Calculated properties

* amorphous InGaZnO4 of low density (4.75 g/cm³), Zn atom (bonded to 3 O at 1.86 to 1.90 Å), defect-free, quenched sample 2: HSE06 on r2SCAN geometries (remark: such values missed their lab check; a learned potential made the glass) C_Q (e²qQ/h) of ⁶⁷Zn 53.4 MHz
* otherwise H-passivated (110) surface of Si, band of the wag of BH2 bonded to Si (one mode per cell) at the reacting site after the step BH3(g) → BH2* + H* (at two bonded surface atoms (bare Si and bare Si)), A_cell = 1.3 nm²: PBEsol (remark: not checked against measurements; the product may have lower forms; rough, from few k-points) absolute IR intensity A per cell (E ∥ surface, both directions summed) 17 km/mol
* Ru(chd)(CO)3 adsorbed on Ru(10-11), chd: 1,3-cyclohexadiene: detailed balance with unit sticking on optB88-vdW//rev-vdW-DF2 (remark: the same calculation in rev-vdW-DF2 missed its lab check on binding energies; some starts fell apart, so it may be short-lived) lg(k_des/s⁻¹) at T = 200 °C -25.4, lg(k_des/s⁻¹) at T = 300 °C -17.5, lg(k_des/s⁻¹) at T = 400 °C -12.0
* amorphous indium-zinc oxide (1:1 In:Zn), In atom (bonded to 6 O at 2.11 to 2.28 Å), no defects, quench #3: r2SCAN with semicore states (remark: such values missed their lab check, which had only other elements; a learned potential made the glass) ¹¹⁵In nuclear quadrupole coupling constant (C_Q) 164 MHz
* amorphous Si3N4 with 4.3 NH2 and 4.3 NH per nm², carrying the product of N-H* + Mo(NMe2)4 → N-Mo(NMe2)3* + HNMe2, reaction Mo(NMe2)3* + H2 → MoH(NMe2)2* + HNMe2, slab cell with a surface area of 1.16 nm²: r2SCAN+rVV10 (remark: a structure isn't fully relaxed; its edge-sharing tetrahedra may be unusually reactive; one patch of a glass that a learned potential made; the reference surface relaxed to a lower form; the slab has a lower form) Mo–H bond length of the newly formed bond in the product 1.71 angstrom
* α-quartz O2Si, vacancy on the O sublattice, total magnetic moment 1 μB for q = +1 and 0 μB for q = 0, metastable configuration at q = +1: HSE06 (remark: one charge is never the lowest (negative U)) mass-weighted displacement ΔQ between charge states +1 and 0 2.80 amu^½ Å, maximum atomic displacement between charge states +1 and 0 0.30 angstrom
* Y5Ir2 (space group C2/c), r2SCAN structure, axes b < c < a: HSE06 + Boltzmann transport with a constant mean free path (remark: the same calculation in r2SCAN missed its lab check; a component's sign depends on the scattering that is assumed) directional mean of the ordinary Hall coefficient for ωcτ ≪ 1 at 295 K (RH < 0 for electrons) -1.24 ×10⁻¹⁰ m³/C
* a free-standing (11-20) film of 10 cation layers cut from wurtzite (P63mc) ZnO, with 1 NH3 taken up on each face per 29 Å² cell: r2SCAN+rVV10 (remark: not checked against measurements; sensitive to the arrangement of H; the k-mesh can miss a band edge) mean IE of the two faces 4.33 eV, Eea averaged over the two sides 2.84 eV, calculated energy band gap (counting any surface states) 1.49 eV